Calculated properties

| formula | space group | system | method | remark | net spin moment [μB per atom] |
|---|---|---|---|---|---|
| Ti2 V4 W3(10-11) surface | P-3m1, trigonal | 10.2 Å thick film | r²SCAN | doubtful | 0.47 |
| Co2 Ni9 Pt1 | P-3m1, trigonal | - | PBEsol | - | 0.78 |
| Fe4 Rh1 Zr5(110) surface | P4/mmm, tetragonal | 4.5 Å thick film | PBEsol | - | 0.33 |
| Ti5CrN6 | C2/m | (010) surface, 13.3 Å film | r²SCAN | not the ground state | 0.18 |
| CuC4N2H4Cl2 | C2/m, monoclinic | two-dimensional crystal, N = 2 layers | r2SCAN+D3(BJ)-ATM | - | 0.08 |
| Cr1 Ir1 Mn1 Si1 | - | (110)-oriented film, ~8 Å thick, outermost Cr replaced by Ti | PBEsol | doubtful | 0.56 |
| F5 Ni1 Y1(100) surface | C2/c, monoclinic | 8.1 Å thick film | HSE06 | not the ground state | 0.29 |
| Co3 Fe5 Pd2 | P4/mmm, tetragonal | - | r²SCAN | - | 2.16 |
| O3 Sc1 V1 | R-3, rhombohedral | - | r²SCAN | - | 0.40 |
| Bi2 Gd2 O3 S3 | Cm, monoclinic | - | LC-ωPBE | - | 1.40 |
| Co1 Pt2 Zr1(100) surface | I4/mmm, tetragonal | 5.8 Å thick film | r²SCAN | - | 0.38 |
| F4 Ir1(010) surface | Fdd2, orthorhombic | 11.9 Å thick film | PBEsol | - | 0.36 |
| Co4 Ni1 Pt4 Rh5 | Pm, monoclinic | - | BEEF-vdW | - | 0.76 |
| Al1 Ni5 | P-62m, hexagonal | - | HISS | - | 0.50 |
| Mn2Co4Ga2C | I4/mmm | (101) surface, 12.6 Å film | HSE06 | doubtful: the cells may be in different spin or electronic states, so their differences needn't come from the stated change | 1.33 |
| Ni1 P1 Se3 | R-3, rhombohedral | - | OFR2 | not the ground state | 0.40 |